DFT results

Calculations on N on O's site next to Zn on Ga's site in InGaZnO4 [P2/m] (Ga and Zn ordered in rows, charge +1, spin 1/2, on the O site with 2 Ga and 2 Zn at a mean 1.99 Å, about Cs symmetry, nucleus: Ga with 3 O at 1.84 Å and 1 N at 1.88 Å, 1.88 Å from the atom with the most spin) with DD-PBE0 on HSE06 geometries (remark: this charge is never the stable one) yield a ⁶⁹Ga nuclear quadrupole coupling eQV_zz/h of 16.1 MHz and a site spin magnetisation (Voronoi-cell integration) of 0.001 electrons.
With optB86b-vdW, we obtain for an antiparallel-stacked PtS₂ bilayer (interlayer sliding, AbC AcB → AbC BaC) (P_⊥ = 2 GPa, sites bottom → top, anions uppercase) (remark: not checked against measurements; sensitive to the choice of valence shells) a line energy of a shear domain wall in the Frenkel-Kontorova model of 1.183 eV/nm, an energy per unit length of a tensile strain soliton (FK model) of 1.970 eV/nm and a width of a tensile domain wall in the Frenkel–Kontorova model of 3.82 nm.
Calculations on one Ne atom in trigonally bonded (sp²) a-BN (static geometry at the minimum-energy site of one simulation cell, centre 2.86 Å from the closest atom of the guest-free glass, closest contact Ne···N = 2.90 Å) with r²SCAN+rVV10 (remark: the glass is a bond-switching model) yield a harmonic wavenumber ν̃ of the highest-frequency guest mode in a rigid glass matrix of 120 cm-1, an ω_harm of the guest (2nd highest mode, fixed host) of 90 cm-1 and a 3rd highest harmonic vibrational wavenumber of the guest in the rigid glass of 60 cm-1.
Calculations on a stack of SiO2 on relaxed Si0.75Ge0.25(001) (interface 1) with TASK (remark: one small model of the interface; the alloy is an ordered stand-in; the same calculation in HSE06 missed its lab check) yield a valence band offset, E_VBM(Si₀.₇₅Ge₀.₂₅) − E_VBM(a-SiO₂) of 3.94 eV and an electron barrier height from the Si₀.₇₅Ge₀.₂₅ CBM to the amorphous SiO₂ CBM of 3.62 eV.